Calculated properties

Formula & Space group & System & Method & Remark & Result \\
\hline
trigonal W3VS7Se & P3m1 & +2.4% (0001) biaxial strain & PBE+D3(BJ) & - & volume 18.1 Å³ per atom \\
tetragonal CuSn3O4 & P4mm & +1.5% (100) biaxial strain & rev-vdW-DF2 & doubtful & energy relative to the unstrained cell 0.969 meV/atom \\
monoclinic CdSnO2 & P2_1/m & - & PBE+D3(BJ) & - & hole mass (harmonic mean over directions) 0.878 m_e \\
trigonal Mn2AsBr & P3m1 & - & LDA & - & volume 20.8 Å³ per atom \\